gaseous diethoxy(methyl)silane (SiHMe(OEt)2), C atom (bonded to 2 H, O and C; one of 2 alike), free molecule / r2SCAN+rVV10 / r(C-H) 1.10 Å / r(C-O) 1.43 Å / C-C bond distance 1.51 Å
clean W(110), surface W atom (bonded to 10 W, and to O of the adsorbate; level with the adsorbate-free surface's top heavy atom; one of 4 alike) beside reacted O2 (split into 2 × O (on W)), 0.88 nm⁻² coverage / PBEsol ΔSCF on r2SCAN+rVV10 geometries (remark: its lab check passed, but had no case like this; other products may be lower) / binding energy of the W 4f7/2 photoemission line (zero at the Fermi level, calibrated using one measured line) 31.42 eV / tungsten 4f7/2 core-electron binding energy shift (ΔCEBE) from the same level in the substrate 0.03 eV
amorphous Al2O3 surface with an OH density of 7.2 nm⁻², reaction OH* + iPrOH → OiPr* + H2O (iPrOH = isopropanol), supercell area of 1.11 nm² / optB88-vdW//r2SCAN+rVV10 (remark: not checked against measurements; one patch of a glass that a learned potential made; the slab has a lower form) / ΔE_r for forming the adsorbed products from the non-interacting reactants -0.79 eV / reaction energy from the separated reactants to the separated products -0.18 eV / E_des of the gaseous product 0.61 eV
the gas-phase dissociative ionization e⁻ + StBu → (CH3)2CS⁺ + CH3 + 2 e⁻, parent molecule: tert-butanethiyl radical / r2SCAN-D4//ωB97X-D3(BJ) (remark: not checked against measurements) / 0 K thermochemical threshold energy 9.50 eV
amorphous SiO2 with 4.1 Si-CH3 per nm², reaction Mo(CO)6 → Mo(CO)5* + CO, 1.45 nm² cell / rev-vdW-DF2//r2SCAN+rVV10 (remark: not checked against measurements; may include the release of crowding strain; one patch of a glass that a learned potential made; the slab may have a lower form) / ΔE_r for forming the adsorbed products from the non-interacting reactants 0.61 eV / reaction energy from the separated reactants to the separated products 0.79 eV / E_des of the gaseous product 0.18 eV
Ge-terminated Si(001)-(2×1), clean apart from the reaction site, with Ge as the top atomic layer, reaction GeH2* → Ge* + H2(g) (elimination from an adsorbed fragment; the group's H leaves with one of its own H atoms) bridging neighbouring atoms of two dimers in one row (Ge and Ge), surface supercell of 2.36 nm² / HSE06-D3(BJ)//r2SCAN+rVV10 (remark: not checked against measurements; other bonds change too; the surface rearranged as it relaxed) / overall reaction energy, products separated 0.25 eV / reaction energy, final state = products on the surface before desorption 0.21 eV / desorption energy of the gas-phase product 0.04 eV
interstitial O in amorphous InGaZnO4 (cooled at 270 K/ps), at a site where it rests at charge 0 as a peroxide ion, with O bonded to Ga at 2.05 Å, and O bonded to Zn at 1.98 Å, In at 2.28 Å, In at 2.29 Å / HSE06 (relaxed in HSE06) (remark: a learned potential made the glass; not checked against measurements, and a related check on crystals missed; one site in one model; includes a lasting rearrangement of the glass) / (-2/0) defect level above the top of the valence band 1.31 eV
an isolated pair of neutral La atoms, lowest electronic state found, relative to the separate atoms / scalar-relativistic MP2 (remark: not checked against measurements) / potential energy of interaction with the atoms 0.8 Å apart 791.4 eV / potential energy of interaction with the atoms 0.9 Å apart 504.9 eV / potential energy of interaction with the atoms 1 Å apart 336.1 eV / potential energy of interaction with the atoms 1.1 Å apart 231.8 eV / potential energy of interaction with the atoms 1.2 Å apart 163.3 eV / potential energy of interaction with the atoms 1.4 Å apart 82.25 eV
one Rh atom on suspended single-layer 1T-PtSe2 with a closest-spaced pair of V_Se, one per face, landing site, 46 atoms in the sheet supercell / HSE06+rVV10 on r2SCAN+rVV10 geometries / HOMO energy relative to the vacuum level on the atom's side -5.71 eV / lowest unoccupied level relative to vacuum on the atom side -4.54 eV
amorphous InZnO_x (In/Zn = 1/5), O atom (bonded to 1 In and 4 Zn; 2.87 Å from the defect) at interstitial H (charge +1; as a hydroxyl; nearest metals Zn at 2.4 Å, Zn at 2.4 Å, Zn at 2.4 Å, Zn at 2.5 Å and Zn at 2.5 Å) / r2SCAN (remark: such values missed their lab check; a learned potential made the glass) / ¹⁷O quadrupolar coupling constant C_Q -2.14 MHz / electric-field-gradient (EFG) asymmetry η 0.70
CCCC on Co/Si-terminated CoSi(100) / optB88-vdW//rev-vdW-DF2 (remark: the same calculation in rev-vdW-DF2 missed its lab check) / formation energy with CH4(g) and H2(g) as reference states 7.99 eV
B2 CaCd, DFT-r2SCAN optimised crystal structure / LAK / product of bulk resistivity and electron mean free path, ρ₀λ, for constant mean free path 10.5 ×10⁻¹⁶ Ω m²
ZnTe (zinc telluride) / HSE06 (as a correction to r2SCAN forces) / lattice parameter a 6.138 Å [measured: a = 6.104 Å (sphalerite)]
aqueous reaction H3PO4 + Ga(OH)2(OGa(OH)2(H2O))(H2O) → P(O)(OH)2(OGa(OH)2(H2O)) + Ga(OH)3(H2O), pure water as a continuum only, non-dissociated solutes at 1 mol/L / ωB97M-V/C-PCM//B3LYP-D4 (remark: checked against only a few measurements) / Gibbs free energy change for the reaction at 25 °C 5.4 kJ mol⁻¹
gaseous CH2SiMe3, name: trimethylsilylmethyl radical / binary-encounter-Bethe (BEB) theory on Hartree-Fock orbitals with an ωB97M-V threshold (remark: not checked against measurements) / total EI cross section (10 eV) 0.132 Å² / total EI cross section (12 eV) 0.386 Å² / total EI cross section (15 eV) 1.56 Å² / total EI cross section (20 eV) 5.05 Å² / total EI cross section (30 eV) 9.97 Å² / total EI cross section (50 eV) 13.9 Å²
single V atom on free-standing ML 1H-MoS2 with a pair of nearest-neighbour vacant S columns, landing site, 77 atoms in the sheet supercell / HSE06+rVV10 on r2SCAN+rVV10 geometries / HOMO energy relative to the vacuum level on the atom's side -5.95 eV / lowest unoccupied level relative to vacuum on the atom side -4.80 eV
Al(C2H5)F2* dissociation to Al(C2H5)F* + F* on the NiAl(110) surface exposing both Al and Ni / r2SCAN+rVV10//rev-vdW-DF2 (remark: this method puts whole depositions too far uphill) / Δ_rE for separately adsorbed species 0.80 eV
hcp Ru [P63/mmc], Cr migration by the vacancy mechanism, path: the lowest for long-range travel, on Ru's site, paired with a vacancy of Ru / PBEsol (remark: a rival form or path lies close; this method missed its lab check) / diffusion barrier at -1.5% volume change under isotropic (hydrostatic) strain 2.124 eV / diffusion barrier at +1.5% volume change under isotropic (hydrostatic) strain 1.990 eV / activation energy for migration under -2% biaxial strain in the (001) plane 2.167 eV / activation energy for migration under +2% biaxial strain in the (001) plane 1.896 eV / minimum hopping barrier among orientations at ε = -1% under uniaxial stress σ ∥ [100] 2.034 eV / minimum hopping barrier among orientations at ε = +1% under uniaxial stress σ ∥ [100] 1.995 eV
Ga-substituted Al0.75Sc0.25N in the layered hexagonal phase, kept flat, with Ga at 8.33% cation-site occupancy, on a wurtzite-phase (0001) template at +2% epitaxial strain, single quasirandom Al32Sc12Ga4N48 supercell / PBEsol (remark: not checked against measurements) / lattice parameter a 3.294 Å / c 4.404 Å
4H-SiC, Ga(C), Wyckoff 2b site, 4-fold coordinated by Si, mean neighbour distance 1.88 Å / DD-RSH-CAM (remark: a charge may not be stable; this method missed its lab check) / q_max (stable charge states) 3 e
TiSi2(001) (Strukturbericht C54, clean surface), N atom (bonded to 2 C and Hf, and to Ti of the surface; one of 2 alike) of intact adsorbed HfCp(NMe2)3, 0.64 nm⁻² coverage / PBEsol ΔSCF on r2SCAN+rVV10 geometries (remark: its lab check passed, but had no case like this; the thin slab distorts; the surface is metastable, as it has a lower form; partly dissociated, with a bond stretched by over 18%) / binding energy of the N 1s photoemission line (zero at the Fermi level, calibrated using one measured line) 398.62 eV
wurtzite AlN with Gd on 33.3% of the cation sites, (0001) film at +3% biaxial strain, one quasi-random Al32Gd16N48 cell / LDA (remark: not checked against measurements) / v_L along c at constant D 6.75 km/s
Au3In [Pmmn], axes a < c < b / r2SCAN + Boltzmann transport with electron-phonon scattering (remark: this method missed its lab check) / a-axis phonon-limited resistivity at 295 K 9.26 μΩ·cm / phonon-limited electrical resistivity along b at 295 K 12.0 μΩ·cm / phonon-limited electrical resistivity along c at 295 K 12.6 μΩ·cm / electron-phonon resistivity ρ_e-ph at 295 K (inverse of the orientationally averaged conductivity) 11.1 μΩ·cm / electron mean free path at 295 K, ρλ/ρ_ph 8.47 nm
gas-phase dissociative ionization e⁻ + HMe-amd → CH3NHC(CH3)NCH2⁺ + H + 2 e⁻, parent molecule: N,N'-dimethylacetamidine / ωB97M-V//ωB97X-D3(BJ) / 0 K thermochemical threshold energy 9.27 eV